First-principles data

post-perovskite magnesium metagermanate (Cmcm) | DFT (r2SCAN) | bulk elastic modulus 191 GPa; vs measured: MgGeO3 (ilmenite structure, R-3): bulk modulus 187 GPa (isothermal, pressure derivative assumed 4, static compression)
ordered SiTe0.5S1.5 (C2) | DFT (r2SCAN) | bulk elastic modulus 26 GPa
Ba2HFI2 (P-4m2) | vdW-DF2 | bulk elastic modulus 26 GPa
ZnHgCdMgSe4 (Pm) | MACE-MPA-0 (machine-learned potential) | bulk elastic modulus 44 GPa
Al6CuAg (Fm-3m) | DFT (r2SCAN) | bulk elastic modulus 100 GPa
V3Mo2Rh (P4/mmm) | DFT-PBEsol | bulk elastic modulus 243 GPa
PtMoW2 (P4/mmm) | PET-MAD-S 1.6 (machine-learned potential) | bulk elastic modulus 262 GPa
BaLuPd2P2 (P-3m1) | DFT-PBEsol | bulk elastic modulus 98 GPa
NiYGe (P63/mmc) | DFT (r2SCAN) (remark: doubtful: it relaxed to a cell whose proportions differ from the given one's by over 8%) | bulk elastic modulus 101 GPa
AlVO4 (Cmcm) | DFT-PBEsol | bulk elastic modulus 114 GPa
OsRe (Pmma) | DFT (r2SCAN) | bulk elastic modulus 420 GPa
GaAl2N3 (P-3m1) | PET-OMAD-S (machine-learned potential) | bulk elastic modulus 265 GPa